Simulation summary

At the harmonic transition-state theory on rev-vdW-DF2 level, CH₂N(ads) → CH₂(ads) + N(ads) on RuAl(110) with mixed Al/Ru termination (remark: this method missed its lab check on barriers) shows a log10 of the forward rate constant in s⁻¹ (200 °C) of -3.7, a log10 of the forward rate constant in s⁻¹ (300 °C) of -0.7, a log10 of the forward rate constant in s⁻¹ (400 °C) of 1.4 and a log10 of the backward rate constant in s⁻¹ (300 °C, per site at unit coverages) of -1.8.